First-principles data

Crystal; Symmetry; System; Method; Remark; Result
Ir(111)-(2×2)-O (θ = 1/4, fcc sites); -; "O atom (bonded to C; one of 2 alike) of intact adsorbed CoCp(CO)2, adsorbed at an areal density of 0.98/nm²"; RPBE ΔSCF on r2SCAN+rVV10 geometries; "its lab check passed, but had no case like this; at best metastable, as a reacted form is lower; a bond of the surface opens"; O 1s binding energy (referenced to the Fermi level, calibrated to one measured line) 531.12 eV
amorphous mixed oxide of indium, gallium and zinc in the atomic proportions 3:1:2; -; "Zn atom (bonded to 4 O; 3.90 Å from the defect) at interstitial H (charge +1; as a hydroxyl; nearest metals In at 2.4 Å, In at 2.4 Å, Ga at 2.4 Å, Zn at 2.6 Å and Zn at 3.2 Å)"; LAK on r2SCAN geometries; "such values missed their lab check; a learned potential made the glass"; ⁶⁷Zn quadrupole coupling constant (C_Q) 19.4 MHz
VSi2; P6222, no. 180; random distribution of interstitial oxygen, 5.8 for every 100 sites of the host lattice, starting from ferromagnetic order, stationary atoms, mean over transport directions, conductivities of both spins summed; r2SCAN + Kubo-Greenwood on PBEsol geometries; "not checked against measurements; spin mixing could raise it; the host has few or slow carriers, so it may be off severalfold; some moments ended antiparallel, which may not be the lowest order; the interstitials may not be on their most stable site; another site could change it twofold or more; not fully relaxed; this functional tends to overestimate metals' moments"; "electrical resistivity in the T → 0 limit 240 μΩ·cm; ρ_res/c (c = defect concentration) 41 μΩ cm per % of sites"
rutile SnO2(110) bearing terminal and bridging OH at 4.7 and 4.7 nm⁻² respectively; -; "C atom (in C2H6Al; bonded to 3 H and Al; one of 2 alike) of the adsorbed product of the step O-H* + AlMe3 → O-AlMe2* + CH4, adsorbed at an areal density of 0.78/nm²"; r2SCAN ΔSCF on r2SCAN+rVV10 geometries; "its lab check passed, but had no case like this; the product may have lower forms"; C 1s binding energy (referenced to the vacuum level of the adsorbate-free surface, calibrated to one measured line) 288.04 eV
F–Si(111) (one Si–F bond per top-layer atom); -; N atom (bonded to 2 C, and to Si of the surface) of intact adsorbed pyridine, adsorbed at an areal density of 0.87/nm²; HSE06 ΔSCF on r2SCAN+rVV10 geometries; an idealized termination; N 1s binding energy (referenced to the vacuum level of the adsorbate-free surface, calibrated to one measured line) 407.12 eV
amorphous AlOF; -; ligand transfer F* + Zn(CH3)2 → CH3* + ZnF(CH3), which hands CH3 to a top Al atom (originally bonded to 4 F and 2 O), 1.39 nm² supercell; ωB97M-V//r2SCAN+rVV10; "r2SCAN+rVV10 missed its lab check on barriers; a higher saddle may lie on the way; a lower path may exist; one site of one small amorphous model; the barrier may be largely the molecule's release from another site; the starting site has a lower form"; "barrier height measured from the adsorbed state 1.14 eV; transition-state energy relative to the separated reactants 0.43 eV; reverse barrier height referenced to the adsorbed products 0.99 eV"
the reaction Co(CO)3* → Co(CO)2* + CO* on Si-terminated CoSi2(111); -; -; harmonic transition-state theory on RPBE//rev-vdW-DF2; "the barrier may be far too high, as the top wasn't joined to the reactant; no saddle, as the path falls straight to the products"; "log₁₀ of the forward rate constant k_f (s⁻¹) at 200 °C 7.0; log₁₀ of the forward rate constant k_f (s⁻¹) at 300 °C 7.9; log₁₀ of the forward rate constant k_f (s⁻¹) at 400 °C 8.6; log10(k_rev/s⁻¹) at 300 °C, per site at unit coverages -0.3"
the gas-phase protolysis MoCl3F2 + HF → MoCl2F3 + HCl; -; -; ωB97X-D3(BJ); -; "entropy of the doublet transition state relative to the separated reactants at 298 K and 1 bar -147.3 J/(mol K); zero-point energy of the doublet transition state relative to the separated reactants -3.0 kJ/mol"
gas-phase dissociative electron attachment e⁻ + ZrH(vinyl)3 → Zr(vinyl)3 + H⁻; -; -; r2SCAN-D4//ωB97X-D3(BJ); not checked against measurements; thermodynamic threshold (T = 0 K) 2.21 eV
the gas-phase oxidative addition Pt(PF3)3 + CH3CH2I → Pt(C2H5)I(PF3)3; -; -; transition-state theory with Eckart tunneling on ωB97M-V//ωB97X-D3(BJ); "this method missed its lab check on rates; may be far slower at low pressure; backside and radical paths weren't searched"; "log10 per-collision reaction probability (HPL, 100 °C) -20.9; log10 per-collision reaction probability (HPL, 200 °C) -17.7; log10 per-collision reaction probability (HPL, 300 °C) -15.6; log10 per-collision reaction probability (HPL, 400 °C) -14.1"
amorphous mixed oxide of indium, gallium and zinc in the atomic proportions 1:4:1; -; "13 non-hydroxyl O atoms (those within 4 Å of the defect) at interstitial H (charge -1; as a hydroxyl; nearest metals Ga at 2.5 Å, Zn at 2.5 Å, Ga at 2.5 Å, Ga at 2.5 Å and Ga at 2.7 Å)"; r2SCAN; "not checked against measurements; a learned potential made the glass; metals trap two of the electrons, and in HSE06 such forms are almost never as stable as charge +1; includes a lasting rearrangement of the glass; without the cell's charged background, about 0.2 eV higher per unit of positive charge"; mean initial-state O 1s core-level shift (CLS) in binding energy vs. the same atoms without the defect -0.07 eV
Mn diffusion along the coincidence interface of Cu(111) with Al-terminated wurtzite AlN(0001); -; surface cell ratio 13:9, misorientation 13.9°, ε1 = -2.2% and ε2 = -2.2% in AlN; RPBE; "the same calculation in r2SCAN missed its lab check; an idealized interface"; "E_a along [-101], with any defect formation energy included 1.65 eV; E_a along [1-21], with any defect formation energy included 1.65 eV; change in diffusion activation energy from bulk to boundary (direction of lowest activation energy) 0.00 eV; difference between grain-boundary and bulk activation energies plus segregation energy (lowest-barrier direction) -0.07 eV"
dangling bond of O3≡Si• type near the SiO2/Si0.75Ge0.25(001) interface (Si0.75Ge0.25 strained to Si); -; 3.6 Å into the amorphous SiO2 from interface 2, total charge 0, reaction: Si• + H2S → Si-SH + H; r2SCAN+rVV10; "one path at one site in one model; not checked against measurements"; "activation barrier in the forward direction 0.15 eV; E_TS − E_FS 0.08 eV; energy change of the reaction (products minus reactants) 0.06 eV"
InSb (F-43m) at a substitutional Ca doping level of 4.5×10²⁰ cm⁻³ (In-site dopant fraction x = 3.12%); -; neutral dopant repeated periodically, cell clamped at the dopant-free r2SCAN+rVV10 lattice, SO coupling ignored; HSE06 on r2SCAN geometries; not checked against measurements; M_rms·V_cell for dopant scattering of holes (q = 0.48 Å⁻¹, states 0.25 eV from E_v) 50 eV Å³
zinc-blende AlAs; -; Cr atom occupying an Al lattice site (Cr_Al), total spin moment of 3 μB in the 0 charge state and 4 μB in the -1 charge state; r2SCAN; such energies were too low in their lab check; "classical (Franck-Condon) emission energy for radiative electron capture at charge 0 0.59 eV; vertical excitation energy from the defect level to the CBM, initial charge state -1 0.94 eV; vertical transition energy for radiative hole capture, initial charge state -1 0.87 eV; Franck-Condon photoionization energy for hole release from charge 0 1.22 eV"
gas-phase formation of Co(SiHCl2)(CO)3 and CH3CHCH2 from Co(CH2CHCH2)(CO)3 and SiH2Cl2 by silylation; -; -; ωB97X-D3(BJ); an atom bridges the metal and another atom in the product; "r_Co–Si (new bond in product 1) 2.16 Å; first-product Mayer bond order for the newly created Co–Si bond 0.91; Hirshfeld atomic charge of cobalt in product 1 -0.11 e"
gaseous PMe2; -; name: dimethylphosphorus; binary-encounter-Bethe (BEB) theory on G0W0 levels//ωB97X-D3(BJ); not checked against measurements; "electron-impact total ionization cross section (TICS) at 70 eV 10.5 Å²; electron-impact total ionization cross section (TICS) at 100 eV 9.92 Å²; electron-impact total ionization cross section (TICS) at 200 eV 7.54 Å²; electron-impact total ionization cross section (TICS) at 500 eV 4.27 Å²; electron-impact total ionization cross section (TICS) at 1000 eV 2.55 Å²"
Ti(OSiH3)2(OH)-OSiH3 + OH⁻ reaction in water (Ti–O bond breaking, Ti silicate cluster model); -; with 3 extra water molecules treated explicitly, 1 mol L⁻¹ etchant, via hydrolysis; PBE0-D3(BJ)/SMD//B3LYP-D4; "this method missed its lab check; the change with temperature is unreliable; the metal has fewer neighbors than in many solids, so may react far more easily than its film; the metal may hold too few waters; ωB97M-V's barriers on metals are below measured ones; forms with a further bridge, which can be much lower, were left out"; decadic logarithm of the Eyring–Polanyi rate per bond in s⁻¹ at 80 °C with etchant at 1 mol dm⁻³ 8.8
NaCl-type MgO supercell (16 f.u.) with 1 Ti substituting for Mg and 1 Mg vacancy; -; minimum-energy arrangement found, unstressed, SG I4/mmm, axes of the pseudocubic cell labeled a ≤ b ≤ c, single domain, T = 0 K, fixed strain; PBEsol; "the same calculation in r2SCAN+rVV10 missed its lab check; r2SCAN+rVV10 misses the rise in permittivity seen in real (Be,Mg)O films"; "mean static relative permittivity 13.2; static dielectric tensor component ε_aa 14.2; static permittivity ε_b 14.2; static k value in the c direction 11.2"
2H-WSe2 (P63/mmc) with V on 12.5% of the W sites (2.0×10²¹ cm⁻³); -; bulk layered crystal, periodic array of neutral dopants, at the undoped r2SCAN+rVV10 lattice, no spin-orbit coupling; LAK on r2SCAN+rVV10 geometries; the same calculation in HSE06 missed its lab check; "rigid-band m*_opt of the dopant-free host at matched hole concentration 0.881 m0; unscreened Drude plasma frequency of the pure host with equivalent rigid-band hole doping 1.78 eV"
Mo(N(CH3)2)4* → Mo(CH3NCH2)(N(CH3)2)3* + H* on O-precovered Mo(321) (10.8 O/nm²); -; supercell area of 1.67 nm²; rev-vdW-DF2; the layer rearranges into a higher form than its reference, and a lower one may exist; "C-H bond length in the transition state (breaking bond) 1.49 Å; rigid-slab imaginary frequency at the first-order saddle point, given as a positive number 947 cm⁻¹; total net Bader charge of the adsorbed species in the TS geometry -0.11 e; zero-point energy correction to the forward activation energy -0.17 eV"
amorphous Al2O3 on amorphous InGaZnO4; -; "Ga atom (bonded to 4 O at 1.80 to 2.01 Å and 1 F at 2.04 Å; bonded to the added F; 5.3 Å into the amorphous InGaZnO4 from the interface) at an O vacancy with added F (charge +1; 6.3 Å into the amorphous InGaZnO4 from the interface) in a stack"; HSE06 ΔSCF; "atoms' shifts narrowly missed their lab check; one small model of the interface"; Ga 2p core-level shift with respect to the mean binding energy in the interior of a-InGaZnO4 without the defect 0.51 eV
Ru_Al substitution at the (112)[1-10] STGB in θ-CuAl2; -; number of solute atoms per unit GB area = 1.21 nm⁻²; LAK + Landauer transport; "the same calculation in r2SCAN missed its lab check on pure metals' clean boundaries; may include another fault beside the boundary; a lower structure may exist; a lower, rearranged form isn't counted; may not be converged"; "Δγ_GB (specific resistance change from the clean GB) 0.205 fΩ m²; resistance-area product 0.818 fΩ m²; ⟨R⟩, average electron reflection probability 44.3 %; Landauer G/A 0.5422 ×10¹⁵ S/m²"
a single Al adatom at an A step (with a square microfacet) of Ni(111); -; -; transition-state theory on RPBE; "the same calculation in r2SCAN+rVV10 missed its lab check on barriers; only a scale, as the barrier is under 3 kT"; "terrace hopping rate per path at 25 °C 2.3e+11 s⁻¹; terrace hopping rate per path at 100 °C 3.8e+11 s⁻¹; terrace hopping rate per path at 250 °C 6.8e+11 s⁻¹; terrace hopping rate per path at 400 °C 9.4e+11 s⁻¹"